Calculated properties

crystal & space group & system & theory & remark & minimum stable charge q$_{min}$ [e] \\
\hline
diamond-cubic Ge & Fd-3m & interstitial Ta & DD-RSH-CAM & a lower state may be missing; this method missed its lab check & 0.00 \\